First-principles data

According to PBEsol+SOC, Mn$_4$Ru$_8$SbAs$_3$ (Pm$\bar{3}$m, No. 221) (-1.5% uniaxial deformation along [001]) has a mean density of states in a window of roughly ±0.4 eV centred on E$_F$ of 0.616 states/eV per atom, a maximum site-projected spin moment of 3.395 Bohr magnetons and a maximum on-site orbital magnetic moment (absolute value) of 0.041 Bohr magnetons.
At the M06 level, Ga$_2$Al$_8$P$_4$Sb$_5$As (C2, No. 5) (ε$_{biax}$ = +1% in the (001) plane) shows a computed lowest direct bandgap of 1.863 eV.
At the rMS-RPBEl level, TmMg$_3$ intermetallic (Pm$\bar{3}$m, No. 221) (remark: doubtful: the run may have ended in a false, metastable or unconverged electronic or spin state) shows a mean density of states in a window of roughly ±0.2 eV centred on E$_F$ of 4.979 states/eV per atom, a mean Fermi velocity ⟨v$_F$⟩ of 0.904 10⁵ m/s, a spin polarization near E$_F$ of -85.73 % and a maximum site-projected spin moment of 1.253 Bohr magnetons.
According to BLYP, zinc monoxide (I4/m, No. 87) has a computed lowest direct bandgap of 1.299 eV. In the lab, ZnO (P63mc) shows a band gap of 3.4 eV (0 K).
According to r²SCAN, Cu$_3$AuIn$_5$Sn$_3$ intermetallic (Cm, No. 8) has a cell volume per atom of 22.0 Å³ per atom.
According to HSE06, Ba3Nb2TiO9 (P-3m1) (at 20 GPa) has a mean density of states in a window of roughly ±0.4 eV centred on E$_F$ of 0.182 states/eV per atom.
According to HSE06, H$_4$SnNI$_3$ (R3, No. 146) has a mass density of 3.400 g cm⁻³, a mean NN distance of 1.788 Å, a lattice parameter a of 8.327 Å, a unit-cell parameter c of 12.63 Å and an average I-site bond length (first coordination sphere) of 2.668 Å.
According to WC, TiNb$_2$Si$_2$ (titanium niobium silicide) (P4/mbm, No. 127) has a computed VBM–CBM gap of 0.00 eV.
At the r²SCAN level, Ni2GeO4 (Fd-3m) shows an onset of the high-absorption region (α ≥ 10/μm) of 2.808 eV, a R at 589 nm of 15.71 %, a RI at 589 nm of 2.313, an extinction coefficient κ (λ = 589 nm) of 0.001, a RI at 193 nm of 2.042 and an extinction coefficient κ (λ = 193 nm) of 0.904.
At the HSE12s level, Y$_5$ScNi$_2$Zn$_4$ intermetallic (C2/m, No. 12) shows a computed VBM–CBM gap of 0.00 eV.
According to v2-sregTM, MoWCo$_4$Ni$_2$ intermetallic (Cmmm, No. 65) (ε$_{biax}$ = +2.4% in the (010) plane) has a mean density of states in a window of roughly ±0.2 eV centred on E$_F$ of 1.156 states/eV per atom.
At the HSE06 level, Hf$_6$HgBi$_2$ intermetallic (P$\bar{6}$2m, No. 189) shows a cell volume per atom of 22.7 Å³ per atom.
According to PET-OMat-S (machine-learned potential), AgAuCu$_2$In$_8$ intermetallic (I4/mmm, No. 139) has a cell volume per atom of 23.4 Å³ per atom.
At the AK13 level, HfSi$_3$C$_4$ (Amm2, No. 38) (ordered Amm2 structure) shows a 50th-percentile optical transition energy of 6.292 eV.
According to MACE-MPA-0 (machine-learned potential), Ca$_2$SrUO$_6$ (calcium strontium uranium oxide) (R$\bar{3}$, No. 148) has an incompressibility of 90 GPa.
According to HSE06, Ru$_3$RhCo$_6$ intermetallic (P3m1, No. 156) (+4.5% uniaxial deformation along [1$\bar{1}$00]) has a computed VBM–CBM gap of 0.00 eV.
According to N12, LaLiCu2Ni2 (P-3m1) (+2% biaxial strain in the (10-10) plane, other dimensions held) has a mean density of states in a window of roughly ±0.2 eV centred on E$_F$ of 0.509 states/eV per atom, an E(ε) − E(0) of 5.733 meV atom⁻¹ and an average in-plane stress (tensile positive) of 3.020 GPa.
According to DD-RSH-CAM, Ga$_6$PAs$_5$ (C2, No. 5) ([100] axis strained by +3%, remaining dimensions unchanged) has a computed lowest direct bandgap of 1.226 eV.
At the r²SCAN level, In$_4$AlP$_3$Sb$_2$ (I$\bar{4}$m2, No. 119) shows an incompressibility of 60 GPa.
At the SOGGA level, Sr$_6$TaO$_8$ (strontium tantalum oxide) (Fm$\bar{3}$m, No. 225) shows a formation energy of -2.77 eV atom⁻¹.
At the PBEsol+DMFT level, TiAlCo$_2$ intermetallic (P4/mmm, No. 123) shows a largest paramagnetic-state d-shell local moment at long times of 0.286 Bohr magnetons, a largest instantaneous d-electron local moment of 1.594 Bohr magnetons and a quasiparticle mass renormalisation of 1.566.
According to r²SCAN, distrontium silicate (I4/mmm, No. 139) has an electron effective mass of 0.54 m_e.
According to r²SCAN, ZnHg$_5$S$_2$Te$_4$ (P3m1, No. 156) has a cell volume per atom of 31.1 Å³ per atom.
According to GAM, ZrFePt4 (#216) has a computed VBM–CBM gap of 0.00 eV.
According to r²SCAN, Sn$_2$Ge$_5$Se$_3$Te$_4$ (Cm, No. 8) (+3% biaxial (100) strain at constant perpendicular cell length) has a mean NN distance of 2.743 Å, a shortest Ge–neighbor distance in the first coordination shell of 2.602 Å and a first-shell Ge bond distance (max.) of 3.732 Å.
At the r2SCAN+D3(BJ) level, AtBr$_2$F (Cmc2$_1$, No. 36) shows a directional harmonic mean hole mass ⟨1/m$_h$*⟩⁻¹ of 1.702 m_e.
According to MS1, Au3Ag6In2 (C2/m) has a computed VBM–CBM gap of 0.00 eV.
According to r²SCAN, ZrTi$_2$C$_3$ (zirconium titanium carbide) (Immm, No. 71) has a mass density of 5.511 g cm⁻³, a mean NN distance of 2.197 Å, a lattice parameter a of 3.161 Å, a unit-cell parameter b of 4.488 Å, a unit-cell parameter c of 9.473 Å and an avg. NN distance at the Ti site (6 neighbors) of 2.219 Å.
According to rVV10, ordered Si$_{0.5}$Ge$_{0.5}$S$_2$ (P$\bar{3}$m1, No. 164) has an elastic stiffness coefficient c$_{33}$ of 36.83 GPa, an elastic stiffness coefficient c$_{44}$ of 9.66 GPa and a Poisson's ratio (Voigt–Reuss–Hill average) of 0.246.
At the MS1 level, ReRu3 (P63/mmc) shows a formation energy of -0.10 eV atom⁻¹.
According to r2SCAN+SOC, Y$_3$ScGeBiTe$_2$ (Pm, No. 6) has a computed VBM–CBM gap of 0.00 eV.
According to RPA@r2SCAN, BaZrN$_2$ (barium zirconium nitride) (I$\bar{4}$2d, No. 122) has a formation energy of -1.30 eV atom⁻¹.